[r²SCAN+rVV10] Rb2MnGeS4 in No. 70: first-neighbor distance r(Ge–S) = 2.22 Å, first-neighbor distance r(Mn–S) = 2.39 Å, first-neighbor distance r(Rb–S) = 3.47 Å